Task: estimate the transition-state theory on rev-vdW-DF2//r²SCAN+rVV10 result for the reaction O-H* + Hf(NMe2)4 → O-Hf(NMe2)3* + HNMe2 (Hf(NMe2)4 = tetrakis(dimethylamido)hafnium) at a full inhibitor layer of 1-hexyne (bound by BuCCH + OH* → C6H9* + H2O; 5.0 per nm²), less one molecule per cell, on a-HfO₂ with an OH site density of 6.7 sites/nm² (at a gas pressure of 10 Pa, in a 1.19 nm² simulation cell) (remark: not checked against measurements; a surface atom is drawn up, over an unknown barrier; an unconfirmed saddle; one patch of a glass that a learned potential made; the separated products may be too high; with estimated vibrations).
Answer: log10 of the net rate per site in s⁻¹ at 150 °C, ignoring competing reactions -18.8, log10 of the net rate per site in s⁻¹ at 250 °C, ignoring competing reactions -16.2 and log10 of the net rate per site in s⁻¹ at 350 °C, ignoring competing reactions -14.5